compound, symmetry, case, experiment, functional, calculated direct band gap [eV]
2H-Se2W, P6_3/mmc, +1.5% [11-20] uniaxial strain, "unstrained Se2W (2H, P63/mmc): smallest direct gap = 1.73 eV", HSE06+D3(BJ), 1.853
CuAu-ordered Ga0.5Al0.5N, P-4m2, at 8 gigapascals, -, HSE06@PBE, 4.520
CdCu2S2SiTe2, C2, +2% [001] uniaxial strain, -, PBEsol, 0.556
Bi2CaO6Zr, R-3, -, -, HISS, 4.648